Compound, Space group, Case, Method, Cleavage energy [J/m²]
Hf1 S9 Se1 Sn4, "Cm, monoclinic", "two-dimensional structure, 2-layer", rVV10, 0.4
Mo1 S2 Se2 W1, "C2/m, monoclinic", "two-dimensional structure, 1L nanosheet", HSE06+D3, 0.3